Computed values

[rVV10+SOC] UTcC2 (space group Pnma), (001) surface, 16.4 Å film: electron work function = 4.8 eV